{"formula": "zinc blende silicon carbide", "case": "Zn atom occupying a Si lattice site (Zn(Si)), 3C polytype, charge +1, spin 3/2, about Td symmetry, nucleus: Si with 4 C at 1.87 to 1.89 Å, 1.87 Å from the atom with the most spin, mean of 12 alike", "xc": "DFT-HSE06", "remark": "the isotropic part lacks core polarization", "principal ²⁹Si hyperfine value (smallest in size) [MHz]": 6.75, "principal ²⁹Si hyperfine value (middle in size) [MHz]": 8.19, "principal ²⁹Si hyperfine value (largest in size) [MHz]": 8.46}